Compound & Space group & System & Theory & Remark & Result \\
\hline
monoclinic HZO (HfZrO$_{4}$) & Pc, #7 & defect pair of a carbon dopant on an oxygen site and a lanthanum dopant on a zirconium site, ordered mixed crystal & DFT-HSE06 & the host may rearrange around C_O–La_Zr(+3); the host may rearrange around C_O(+4) & E$_{b}$ for E$_{F}$ = E$_{v}$ + E$_{g}$/2 (positive if bound) 0.98 eV \\
tetragonal Co1 N1 Sr2 Zn1 & P4/mmm, #123 & (001) facet, top layer half a plane of CoZn, then Sr$_{2}$N & DFT-r2SCAN & - & vacuum work function 3.39 eV \\
rhombohedral magnesium hexafluorostannate (MgSnF$_{6}$) & R-3, #148 & (10-14) facet, top layer half a plane of F, then half a plane of F and MgSnF$_{2}$ & DFT-r2SCAN & - & energy of occupied surface states above the valence band maximum 1.81 eV; tensile surface stress τ averaged over in-plane directions 0.4 N/m \\
hexagonal vanadium disilicide & - & (0001) facet, top layer VSi$_{2}$, then VSi$_{2}$ & DFT-r2SCAN & - & tensile surface stress τ averaged over in-plane directions 3.4 N/m \\
monoclinic Br3 Li1 Zn1 & P2$_{1}$/m, #11 & - & r2SCAN+rVV10 & - & calculated single-layer band gap 4.39 eV; calculated monolayer direct band gap 4.51 eV \\
delta-vanadium nitride & - & single bismuth impurity atom & DFT-r2SCAN & it replaces V; with a chemical potential of -1.42 eV for the replaced atom & heat of solution ΔH$_{sol}$ from the pure element 6.77 eV \\
monoclinic Ba1 Bi2 O4 & C2/m, #12 & potassium dopant on a barium site, optimal growth conditions for forming the defect & r2SCAN+rVV10 with HSE06 band edges & further charges may be stable & midgap formation energy 0.42 eV \\
orthorhombic F3 In1 Zn1 & Cmcm, #63 & (010) facet, top layer In, then 2 F & r2SCAN+rVV10 & - & displacement of surface indium atoms away from the middle of the slab -0.14 Å \\
triclinic C$_{11}$H$_{16}$Cl$_{3}$N$_{5}$Pd & P-1, #2 & carbon vacancy defect, Wyckoff 2i, x = 0.05, y = 0.22, z = 0.07, at equilibrium with the decomposition phases & r2SCAN+rVV10 with HSE06 band edges & further charges may be stable & E$_{f}$(q = -1, E$_{F}$ = E$_{VBM}$) 3.62 eV; E$_{f}$(q = -2, E$_{F}$ = E$_{VBM}$) 7.15 eV \\
orthorhombic N5 Sc1 Ti4 & Immm, #71 & (010) facet, top layer N5 Sc1 Ti4, then N5 Sc1 Ti4 & DFT-r2SCAN & - & tensile surface stress τ averaged over in-plane directions 4.2 N/m \\
orthorhombic zinc germanium nitride & - & interstitial zinc (Zn$_{\mathrm{i}}$) diffusion, ion charge: 2, path: the easiest & HSE06 on a learned potential's paths & - & barrier height for migration 0.24 eV \\
BiPS4 & Ibca & Sn on Bi's site, site 8e at 0 0.25 0.11 & DFT-HSE06 & - & (−/+) CTL above the VBM 1.06 eV; (−/+) CTL below the CBM 1.22 eV \\
rhombohedral In1 Sc1 Te2 & R3m, #160 & (01-12) facet, top layer half a plane of In, then Te & r2SCAN+rVV10 & - & mean surface energy γ 0.52 J m⁻²; half the trace of the mean surface stress tensor (tensile positive) 0.6 N/m \\
cubic trinickel tetrasulfide (Ni$_{3}$S$_{4}$) & Fd-3m, #227 & (111) facet, top layer Ni, then 3 S & DFT-r2SCAN & - & vacuum work function 5.92 eV \\
orthorhombic Bi3 Sr2 & Pnna, #52 & (100) facet, top layer 2 Bi, then 2 Sr & r2SCAN+rVV10 & - & vacuum work function 3.95 eV \\
monoclinic silver indium diphosphate (AgInP$_{2}$O$_{7}$) & P2$_{1}$/c, #14 & (11-1) facet, top layer 2 O (out of 5 O), then O (out of PO$_{2}$), P, Ag, Ag, O, PO (out of PO$_{2}$), 3 O (out of 5 O) and O, from the bulk band edges & DFT-HSE06 & - & E$_{vac}$ − E$_{VBM}$ 9.20 eV \\
monoclinic As3 Ca2 Mg2 & C2/m, #12 & (10-1) facet, top layer Mg, then CaAs$_{2}$ & DFT-r2SCAN & - & surface energy γ 0.64 J m⁻² \\
cubic Se3 Te1 Zn4 & P-43m, #215 & fluorine dopant on a tellurium site & DD-RSH-CAM & - & (−/+) CTL above the VBM 2.03 eV; (−/+) CTL below the CBM 0.56 eV \\
Y2Sc2O & P4/mmm & (001) surface, ending in 2 Sc over Y2O & DFT-r2SCAN & - & vacuum work function 2.62 eV \\
tetragonal Al8 Lu1 Mn4 & I4/mmm, #139 & neutral lutetium vacancy defect, Lu-rich chemical potentials & DFT-r2SCAN & - & defect formation energy (no ionic relaxation) 4.04 eV; change in net magnetic moment 0.0 μ_B \\
hexagonal As1 Ba1 Li1 & P-6m2, #187 & selenium dopant on an arsenic site, optimal growth conditions for forming the defect & r2SCAN+rVV10 with HSE06 band edges & - & E$_{f}$(q = +1, E$_{F}$ = E$_{VBM}$) -0.69 eV; E$_{f}$(q = 0, E$_{F}$ = E$_{VBM}$) 0.52 eV \\
antiperovskite tetramanganese nitride & Pm-3m, #221 & dilute scandium dopant on a manganese site & DFT-r2SCAN & with a chemical potential of -0.04 eV for the replaced atom & heat of solution ΔH$_{sol}$ from the pure element -0.81 eV \\
Bi4As3S & Pm & (10-1) surface, ending in 2 Bi over AsS & r2SCAN+rVV10 & - & vacuum work function 3.99 eV \\
monoclinic ZrO2 & P21/c & C on O's site next to Ge on Zr's site & DFT-HSE06 & the host may rearrange around C_O–Ge_Zr(+6); C_O–Ge_Zr(+6) may not be converged & net spin moment at charge +6 0 μ_B \\